First-principles data

Formula & System & Method & Remark & Shift in adsorption energy vs. the clean surface (positive if weaker) [eV] \\
\hline
atomic Al adsorbed on Al-terminated RuAl(100) precovered with 14.9 Al per nm² & 1.61 nm² cell & rev-vdW-DF2 & this method missed its lab check on clean surfaces; the layer is metastable; the clean surface's cell may differ in width & -0.79 \\
Ru(acac)2(CO)2 adsorbed on Ru(10-15) precovered with 5.9 CO per nm² & 1.69 nm² cell, acac: acetylacetonate & rev-vdW-DF2 & this method missed its lab check on clean surfaces; an adsorbed state may be short-lived; it binds differently on the clean surface & 0.76 \\
SiH3/Mo(110) with 1.7 acac nm⁻² preadsorbed & 1.75 nm² cell, acac: acetylacetonate & RPBE//rev-vdW-DF2 & the same calculation in rev-vdW-DF2 missed its lab check on clean surfaces; an adsorbed state may be short-lived; the search may have missed a lower arrangement of the layer; the clean surface's cell may differ in width & 0.08 \\
Si2Cl6 adsorbed on Si-terminated CoSi2(111) with 2.7 EtCp groups per nm² adsorbed beforehand & 1.49 nm² cell & rev-vdW-DF2 & this method missed its lab check on clean surfaces; the clean surface's cell may differ in width & 0.07 \\
SiH3SiH2SiH2 on CH2CHCH2-covered, Si-terminated NiSi2(111) (CH2CHCH2 coverage 5.2 nm⁻²) & 1.15 nm² cell & r²SCAN+rVV10//rev-vdW-DF2 & the same calculation in rev-vdW-DF2 missed its lab check on clean surfaces; the surface itself rearranges; an adsorbed state may be short-lived; the layer has a lower arrangement that the search missed; the search may have missed a lower arrangement of the layer & 0.85 \\
Ir(C2H4)2Cp adsorbed on Ir(211) precovered with 7.7 O per nm² & 1.82 nm² cell & rev-vdW-DF2 & this method missed its lab check on clean surfaces; it binds differently on the clean surface & 2.95 \\
SiH3CH3 adsorbed on Ni/Si-terminated NiSi(111) precovered with 1.9 Me-amd per nm² & 1.54 nm² cell, Me-amd: N,N'-dimethylacetamidinate & r²SCAN+rVV10//rev-vdW-DF2 & the same calculation in rev-vdW-DF2 missed its lab check on clean surfaces; the clean surface's cell may differ in width & 0.04 \\
HCO/Rh(111) with 1.9 acac nm⁻² preadsorbed & 1.57 nm² cell, acac: acetylacetonate & r²SCAN+rVV10//rev-vdW-DF2 & the same calculation in rev-vdW-DF2 missed its lab check on clean surfaces; an adsorbed state may be short-lived; the slab's lower magnetic state isn't used; the clean surface's cell may differ in width & 0.05 \\
SiH3SiH2 adsorbed on Si-terminated Mo3Si(110) precovered with 8.9 Cl per nm² & 1.35 nm² cell & r²SCAN+rVV10//rev-vdW-DF2 & the same calculation in rev-vdW-DF2 missed its lab check on clean surfaces; the layer rearranges into a higher form than its reference, and a lower one may exist; an adsorbate has partly split & 2.73 \\